Q: What does HSE06 on r²SCAN geometries give for an O atom (bonded to 2 In, 1 Ga and 1 Zn; 3.31 Å from the defect) at interstitial H (charge -1; as H on metal; nearest metals Zn at 1.6 Å, In at 1.8 Å, In at 3.4 Å, In at 3.4 Å and Zn at 3.4 Å) in melt-quenched amorphous InGaZnO4 (quench rate 3 K/ps) (remark: such values missed their lab check; a learned potential made the glass; usually not the lowest form at this charge; includes a lasting rearrangement of the glass)?
A: The electric quadrupole coupling constant C_Q of the O-17 nucleus is -1.23 MHz.